DFT results

When BiZr2Y2Sb (No. 65) is calculated with DFT-r2SCAN, the ρ is 7.361 g/cm³, the mean nearest-neighbour distance is 3.083 angstrom, the a is 6.090 angstrom, the lattice parameter b is 16.81 angstrom and the lattice parameter c is 6.089 angstrom. When Ni5Fe2Co (No. 65) is calculated with DFT-PBEsol, the ρ is 9.099 g/cm³, the mean nearest-neighbour distance is 2.446 angstrom, the a is 4.900 angstrom, the lattice parameter b is 7.046 angstrom, the lattice parameter c is 4.906 angstrom and the average Co-site bond length (12 nearest neighbors) is 2.463 angstrom. When Ag3Ta (No. 187) is calculated with DFT-PBEsol, the ρ is 12.40 g/cm³, the mean nearest-neighbour distance is 2.853 angstrom, the a is 2.853 angstrom, the lattice parameter c is 9.588 angstrom and the average Ag-site bond length (12 nearest neighbors) is 2.878 angstrom. When AgBaOH (P4/nmm) is calculated with DFT-r2SCAN, the ρ is 6.771 g/cm³, the mean nearest-neighbour distance is 2.270 angstrom, the a is 3.917 angstrom, the lattice parameter c is 8.382 angstrom and the average Ag-site bond length (5 nearest neighbors) is 2.110 angstrom. When In3GaAl3Sb7 (R3m) is calculated with DFT-HSE06, the ρ is 5.048 g/cm³, the mean nearest-neighbour distance is 2.707 angstrom, the a is 4.473 angstrom, the lattice parameter c is 76.74 angstrom and the average Sb-site bond length (4 nearest neighbors) is 2.741 angstrom. We ran DFT-PBEsol on Fe2CoGe (F-43m) (+2% biaxial strain in the (110) plane) and found that its ρ is 8.831 g/cm³, its mean nearest-neighbour distance is 2.428 angstrom, its smallest first-neighbour distance of cobalt is 2.426 angstrom, its largest Co–ligand distance in the first coordination shell is 2.491 angstrom and its out-of-plane strain normal to (110) is -1.583 %. We ran DFT-r2SCAN on MoTa2Se4 (C2/m) and found that its ρ is 9.502 g/cm³, its mean nearest-neighbour distance is 2.578 angstrom, its a is 13.88 angstrom, its lattice parameter b is 3.375 angstrom, its lattice parameter c is 6.361 angstrom and its ∠(a, c) of the conventional cell is 114.8 degrees. We ran DFT-r2SCAN on WPbF6 (No. 87) and found that its ρ is 5.136 g/cm³, its mean nearest-neighbour distance is 2.023 angstrom, its a is 6.078 angstrom, its lattice parameter c is 8.841 angstrom and its average W-site bond length (6 nearest neighbors) is 1.962 angstrom. We ran DFT-r2SCAN on CuCo4 (No. 87) and found that its ρ is 9.104 g/cm³, its mean nearest-neighbour distance is 2.453 angstrom, its a is 5.534 angstrom, its lattice parameter c is 3.564 angstrom and its average Co-site bond length (12 nearest neighbors) is 2.489 angstrom. We ran DFT-PBEsol on Zn5MgS4Te2 (No. 146) and found that its ρ is 4.504 g/cm³, its mean nearest-neighbour distance is 2.383 angstrom, its a is 6.910 angstrom, its lattice parameter c is 19.65 angstrom and its average Mg-site bond length (4 nearest neighbors) is 2.510 angstrom. When Sn2SSeTe2 (P3m1) is calculated with r2SCAN+rVV10, the ρ is 6.050 g/cm³, the mean nearest-neighbour distance is 2.883 angstrom, the a is 3.939 angstrom, the lattice parameter c is 12.33 angstrom and the average Sn-site bond length (6 nearest neighbors) is 2.943 angstrom. We ran HSE06+D3 on SnH7N3O3 (No. 14) and found that its ρ is 2.316 g/cm³, its mean nearest-neighbour distance is 1.273 angstrom, its a is 4.501 angstrom, its lattice parameter b is 12.45 angstrom, its lattice parameter c is 11.07 angstrom and its ∠(a, c) of the conventional cell is 93.94 degrees. We ran DFT-HSE06 on ordered Mg0.25Hg0.75S (No. 12) and found that its ρ is 7.183 g/cm³, its mean nearest-neighbour distance is 2.483 angstrom, its a is 13.31 angstrom, its lattice parameter b is 3.911 angstrom, its lattice parameter c is 6.788 angstrom and its ∠(a, c) of the conventional cell is 99.38 degrees. When NiUAs2 (No. 129) is calculated with DFT-PBEsol (remark: not the ground state), the ρ is 10.88 g/cm³, the mean nearest-neighbour distance is 2.619 angstrom, the a is 3.903 angstrom, the lattice parameter c is 8.944 angstrom and the average Ni-site bond length (4 nearest neighbors) is 2.415 angstrom. We ran DFT-r2SCAN on Al6AuNiPt2 (No. 156) and found that its ρ is 8.569 g/cm³, its mean nearest-neighbour distance is 2.492 angstrom, its a is 4.192 angstrom, its lattice parameter c is 10.28 angstrom and its average Au-site bond length (11 nearest neighbors) is 2.708 angstrom. We ran DFT-PBEsol on PbCo6Fe5 (No. 71) and found that its ρ is 9.790 g/cm³, its mean nearest-neighbour distance is 2.398 angstrom, its a is 4.012 angstrom, its lattice parameter b is 5.877 angstrom, its lattice parameter c is 12.09 angstrom and its average Pb-site bond length (8 nearest neighbors) is 2.599 angstrom. When In4Ga3P5Bi2 (No. 160) is calculated with DFT-r2SCAN, the ρ is 6.761 g/cm³, the mean nearest-neighbour distance is 2.686 angstrom, the a is 3.819 angstrom, the lattice parameter c is 72.42 angstrom and the average Bi-site bond length (6 nearest neighbors) is 3.227 angstrom. When Ga2B2P3Sb (No. 160) is calculated with DFT-r2SCAN, the ρ is 4.443 g/cm³, the mean nearest-neighbour distance is 2.118 angstrom, the a is 3.665 angstrom, the lattice parameter c is 36.23 angstrom and the first-shell ⟨d⟩ at the Ga site is 2.299 angstrom. When CrTi3N2 (No. 74) is calculated with DFT-PBEsol, the ρ is 5.445 g/cm³, the mean nearest-neighbour distance is 1.990 angstrom, the a is 5.879 angstrom, the lattice parameter b is 6.970 angstrom, the lattice parameter c is 6.656 angstrom and the average Cr-site bond length (3 nearest neighbors) is 1.958 angstrom. We ran DFT-r2SCAN on CdAlPTe (R3m) and found that its ρ is 4.643 g/cm³, its mean nearest-neighbour distance is 2.523 angstrom, its a is 4.133 angstrom, its lattice parameter c is 21.61 angstrom and its average P-site bond length (4 nearest neighbors) is 2.480 angstrom. We ran DFT-r2SCAN on AlCr3FeZnSe8 (No. 160) (remark: not the ground state) and found that its ρ is 5.300 g/cm³, its mean nearest-neighbour distance is 2.474 angstrom, its a is 7.462 angstrom, its lattice parameter c is 18.24 angstrom and its average Fe-site bond length (4 nearest neighbors) is 2.439 angstrom. When Mo2RhNi8 (C2/m) is calculated with DFT-r2SCAN, the ρ is 9.950 g/cm³, the mean nearest-neighbour distance is 2.491 angstrom, the a is 13.00 angstrom, the lattice parameter b is 3.605 angstrom, the lattice parameter c is 5.621 angstrom and the ∠(a, c) of the conventional cell is 104.5 degrees. When CoCaSr2S6 (No. 14) (collinear AFM, moments changing sign from one (001) plane to the next) is calculated with DFT-r2SCAN, the ρ is 3.498 g/cm³ and the mean nearest-neighbour distance is 2.471 angstrom. When PbZnSnS3 (P3m1) is calculated with DFT-PBEsol, the ρ is 6.217 g/cm³, the mean nearest-neighbour distance is 2.689 angstrom, the a is 3.907 angstrom, the lattice parameter c is 9.851 angstrom and the average Zn-site bond length (6 nearest neighbors) is 2.619 angstrom.